compound; space group; method; result
C12H14Br2I4N2Pb; P21/c; r2SCAN+rVV10; "44 component of the elastic stiffness tensor in Voigt notation 5.6 GPa; 55 component of the elastic stiffness tensor in Voigt notation 8.6 GPa; 66 component of the elastic stiffness tensor in Voigt notation 2.6 GPa; 15 component of the elastic stiffness tensor in Voigt notation 3.8 GPa; 25 component of the elastic stiffness tensor in Voigt notation -1.4 GPa; 35 component of the elastic stiffness tensor in Voigt notation -2.0 GPa"
C₈H₁₀CuNS; R3; r2SCAN+rVV10; "11 component of the elastic stiffness tensor in Voigt notation 20.2 GPa; 12 component of the elastic stiffness tensor in Voigt notation 7.5 GPa; 13 component of the elastic stiffness tensor in Voigt notation 9.2 GPa; 33 component of the elastic stiffness tensor in Voigt notation 16.1 GPa; 44 component of the elastic stiffness tensor in Voigt notation 7.0 GPa; 14 component of the elastic stiffness tensor in Voigt notation -2.6 GPa"
YbNi2P2; I4/mmm; r²SCAN; "11 component of the elastic stiffness tensor in Voigt notation 264 GPa; 12 component of the elastic stiffness tensor in Voigt notation 55.5 GPa; 13 component of the elastic stiffness tensor in Voigt notation 101 GPa; 33 component of the elastic stiffness tensor in Voigt notation 248 GPa; 44 component of the elastic stiffness tensor in Voigt notation 99.2 GPa; 66 component of the elastic stiffness tensor in Voigt notation 58.6 GPa"
BaAgP3O9; P212121; r²SCAN; "44 component of the elastic stiffness tensor in Voigt notation 23.4 GPa; 55 component of the elastic stiffness tensor in Voigt notation 15.7 GPa; 66 component of the elastic stiffness tensor in Voigt notation 23.4 GPa"